| formula | system | functional | remark | result |
|---|---|---|---|---|
| Ir (fcc) sigma-9 (221)[1-10] symmetric tilt boundary containing H | one solute atom per 0.89 nm² | DFT-PBEsol | the same calculation in r2SCAN missed its lab check | solute binding energy at the most stable site relative to an interstitial site in bulk Ir, negative if bound -0.82 eV |
| (100)-oriented 180° domain boundary in polar orthorhombic ZrO2, space group Pca2_1 | with the tetragonal pattern reversed and the polar layers in register, at -3% biaxial strain across the polar axis | LDA on r2SCAN+rVV10 geometries | not checked against measurements | DW energy 88.1 mJ/m²; barrier for the whole domain wall to move one step, with oxygen crossing the cation plane 68.6 mJ/m² |